How well do first-principles methods describe A7 P (R-3m)?

Bulk modulus: calculated: PBEsol 67.6 GPa; r2SCAN+rVV10 67.8 GPa; PET-OMAD-S (machine-learned potential) 70.86 GPa; r2SCAN+D4 67 GPa; LDA 59.66 GPa | lab: 46 GPa (rhombohedral, powder, high-pressure phase, extrapolated to zero pressure, diamond anvil XRD)